Simulation summary

crystal  space group  theory  result
GaAgMg3  C2/m  r²SCAN  N_4d(E_F) of Ag in states/(eV·Ag atom) 0.033; N_4s(E_F) of Ga in states/(eV·Ga atom) 0.11; N_4p(E_F) of Ga in states/(eV·Ga atom) 0.46
Mg6Cu16Si7-type Ni16Hf6Ge7  -  r²SCAN  V_zz at the Hf nucleus 10.5 ×10²¹ V/m²; EFG asymmetry parameter η at the Hf site 0.00; Hf quadrupolar coupling magnitude 858 MHz; max. NQR freq. (Hf) 184 MHz
TcLiCsBr6  P312  r2SCAN+rVV10  electron effective mass m* 8.80 m₀
BaSb2Te4  Cmcm  r2SCAN+rVV10  pressure derivative of the band gap -62.7 meV/GPa; computed volume deformation potential of the band gap a_V 2.58 eV; computed rate of change of the minimum vertical gap with the natural logarithm of volume 2.58 eV; bulk modulus −V(∂P/∂V) 41.2 GPa